* Ni on the Al site at the Σ3 (111)[1-10] symmetric tilt grain boundary of CsCl-type RuAl, GB solute coverage = 1.62 atoms nm⁻²: LDA magnetic moment of the Ni solute 0.00 μB